Calculated properties

| Formula | Case | Functional | Remark | Result |
|---|---|---|---|---|
| ZnO (P63mc) with Nb on 2.08% of the Zn sites (8.8×10²⁰ cm⁻³) | periodic array of neutral dopants, at the undoped r2SCAN lattice, site symmetry m, no spin-orbit coupling | LAK on r2SCAN geometries | not checked against measurements; another form is close in energy, and other methods may prefer it; the Fermi level is uncertain | Fermi energy measured from the bottom of the conduction band 1.407 eV |
| polar orthorhombic (Pca21) ZrO2 with Sr on 3.12% of the cation sites and compensating vacancies on 1.56% of the O sites | (001) film at -2% biaxial strain, one quasi-random Zr31SrO63 cell, uniform polarization reversal with the polar and spacer layers swapping roles | r2SCAN | the same calculation in r2SCAN+rVV10 missed its lab check; real films switch at far lower fields | intrinsic Ec from the steepest slope of the path (forward) 9.1 MV/cm; backward-switching intrinsic Ec, from the steepest gradient of the energy–polarization path 7.3 MV/cm |
| α-cristobalite SiO2(101) with single silanols (one OH per surface Si) at 4.9 per nm² | reaction O-GaEt2* + H2O → O-GaEt(OH)* + C2H6 (co-reactant's ligand exchange; following O-H* + GaEt3 → O-GaEt2* + C2H6; the grafted Ga is bonded to one O and one OH of the surface), 1.63 nm² surface cell | ωB97M-V//r2SCAN+rVV10 with a CCSD(T) cluster correction | r2SCAN+rVV10 missed its lab check on barriers | Ea (relative to the adsorbed state) 1.41 eV; apparent activation energy (TS relative to the separated reactants) 0.56 eV; reverse activation energy from the adsorbed products 1.36 eV |
| Sn_5 on graphene | before reaction with the surface | rev-vdW-DF2 | the same calculation in r2SCAN+rVV10 missed its lab check | energy of the heaped or upright form less the flat-lying form -0.86 eV |
| interstitial H at the (211) twin boundary in θ-CuAl2 | Γ = 1/0.74 atoms/nm² | r2SCAN | not checked against measurements | solute-induced change in the work of separation per solute atom in the Rice-Wang model, solute staying where cleavage leaves it (negative = embrittling) -0.23 eV; solute-induced change in work of separation, without solute migration to a more stable surface site -0.05 J m⁻²; free-surface segregation energy of an interstitial solute in bulk CuAl2, solute at its post-cleavage position without relocation (negative if favourable) -0.36 eV |
| the gas-phase dissociation MoH2Cl2 → MoHCl2 + H | - | B2GP-PLYP-D3(BJ)//ωB97X-D3(BJ) | not checked against measurements | BDE at 0 K 2.46 eV |
| Σ25 (430)[001] symmetric tilt grain boundary in CsCl-type RhAl | - | PBEsol | not checked against measurements; may depend on the cell's size | grain boundary energy per unit area 1.453 J m⁻² |
| shorted parallel-plate capacitor made of (0001)-oriented WZ Ga0.67Sc0.33N and (111)-oriented, nitrogen-terminated TaN electrodes | interface with P oriented away from the electrode, 8 cation planes in the film, ordered zigzag chains of minority cations, film's in-plane lattice imposed on NaCl-type TaN, abrupt monodomain model | r2SCAN+rVV10 | not checked against measurements; the electrode is strained by up to 6.5%; an electrode reconstructed | height of the first electrode layer above the film's outermost cations 2.93 Å; vertical buckling in the electrode's terminating layer at the interface 0.22 Å; net charge of the nearer electrode half by Bader partitioning, normalised to interface area 1.56 e/nm²; average Bader charge of the film's outermost N atoms -1.64 e; maximum height of the film's N atoms above its outermost cation plane 0.73 Å |